Computed values

1. α-quartz SiO2 [P3221], C on Si's site next to a vacancy of O, charge -1, spin 1/2, about C1 symmetry, nucleus: O with 1 C at 1.38 Å and 1 Si at 1.64 Å, 1.38 Å from the atom with the most spin: DFT-HSE06 isotropic ¹⁷O hyperfine constant A$_{iso}$ -25.1 MHz, A$_{dip}$(¹⁷O) (A∥ = A$_{iso}$ + 2A_dip) -12.8 MHz, ¹⁷O nuclear quadrupole coupling e²Qq/h -9.72 MHz, asymmetry of the EFG tensor 0.30, atomic spin population (Voronoi partitioning) 0.072 electrons, spin-up minus spin-down s occupation in the atom's PAW sphere 0.003 electrons
2. the gas-phase dissociation Ru(acac)(CO)⁺ → Ru(CO)⁺ + acac, acac: acetylacetonato: ωB97M-V//ωB97X-D3(BJ) (remark: not checked against measurements) ΔE$_{diss}$(0 K) 4.10 eV
3. Re [No. 194], Ti impurity: DFT-r2SCAN (remark: this method missed its lab check on differences between solutes) activation energy for vacancy-mediated diffusion at equilibrium, referenced to the most stable site 4.61 eV
4. acetylacetone (enol) adsorbed on bare Ta(110), coverage 0.81 per nm², intact: r²SCAN+rVV10 (remark: this method missed its lab check) binding energy to the surface (negative if bound) -3.93 eV
5. gaseous Ni(OMe), name: methoxonickel: ωB97M-V//ωB97X-D3(BJ) 2S+1 (ground state) 2
6. aqueous conversion of [Ag(C2O4)(H2O)2]⁻ (roughly tetrahedral, singlet, ligand bound by 2 carboxyl O) to [Ag(C2O4)(H2O)]⁻ (trigonal planar, singlet, ligand bound by 2 carboxyl O), balanced by liquid water; ligand, in any protonation state: oxalate: ωB97M-V/SMD//B3LYP-D4 with no outer waters (remark: not checked against measurements) ΔG⦵ at 25 °C -4.5 kJ/mol
7. Ru [No. 194], freestanding 1.17-nm-thick (10$\bar{1}$0)-oriented thin film, [1$\bar{2}$10] transport at 300 K, ordered oxygen adlayer of 8.7 atoms per nm² on top of a slab of 10 atomic layers, each face cut at a plane of ruthenium 0.78 Å above the next plane: PBEsol on rescaled r²SCAN geometries (remark: not checked against measurements; functionals differ widely on its moments) ballistic conductance normalised to width 18.3 G₀/nm, ballistic Landauer conductance per cross-sectional area G/A 1.22 ×10¹⁵ S/m², ballistic conductance per unit area relative to bulk 0.828, ratio of electrical conductivity to that of the bulk for a common constant relaxation time 0.597, majority-spin fraction of the ballistic conductance 50 %, fraction of the adsorbate-free film's ballistic conductance along the same lattice direction 0.870
8. monoclinic HfO2 [P21/c], Ca on Hf's site, charge -2: DFT-PBEsol 4th shortest Ca–O interatomic distance 2.31 Å, Ca–O stretching force constant for the 4th nearest O atom 2.2 eV/Å², distance from Ca to each of its 5th through 6th closest O neighbors 2.33 Å, Ca–O stretching force constant for the 5th to 6th nearest O atoms 1.9 eV/Å², 7th shortest Ca–O interatomic distance 2.37 Å, Ca–O stretching force constant for the 7th nearest O atom 1.4 eV/Å²
9. gaseous FeCpMe(CO)⁺, quartet, cation of: carbonyl(cyclopentadienyl)(methyl)iron: PBE0-D3(BJ)//ωB97X-D3(BJ) (remark: a ground state's spin is unsure) electronic energy of the doublet relative to the quartet 0.34 eV
10. Nb [No. 229], unsupported nanowire of diameter 1.34 nm with its axis along [110], made, 36 atoms/cell: PBEsol on rescaled r²SCAN geometries (remark: functionals differ widely on its moments) Fermi-level DOS per atom 1.40 states/(eV atom)
11. adsorbed SiH$_{3}$(OH) on bare Cu(111), coverage 1.14 per nm², reacted: split into SiOH3 (on Cu) and H (on Cu), 1 Si-H bond opened: rev-vdW-DF2 (remark: the same calculation in r2SCAN+rVV10 missed its lab check; other products may be lower) reactive adsorption energy E$_{ads}$ vs. gas-phase adsorbate (more negative = stronger binding) -0.80 eV
12. reaction Ir(C2H4)2Cp(g) + 5/2 CH3CH2OH(g) → Ir(s) + 5/2 CH3CHO(g) + 9/2 C2H4(g): ωB97M-V with measured sublimation enthalpies (remark: this method missed its lab check) enthalpy change of the reaction at 298 K 1.89 eV